Computed values

Compound	Case	Method	Remark	Bottom Rh net Bader charge per unit interface area [e/nm²]	Bader charge per area on the Ir (positive = electron loss) [e/nm²]	Q_Bader/A of the upper Rh [e/nm²]
fcc Rh(111) / 4 atomic planes of fcc Ir(111) / fcc Rh(111) junction	bottom layer first, strain ≤ 0.8%, close-packed directions parallel, both leads aligned	r2SCAN meta-GGA	an idealized interface; a lower structure may exist	0.5	-1.1	0.5